Simulation summary

Formula  Symmetry  Functional  Remark  Result
hcp calcium  -  r²SCAN  doubtful  density of states within about 0.2 eV of the Fermi energy 1.139 states/eV per atom
Nb<sub>3</sub>Ru  Fm-3m  SCAN  -  density of states within about 0.2 eV of the Fermi energy 0.564 states/eV per atom; average Fermi velocity 5.521 10⁵ m/s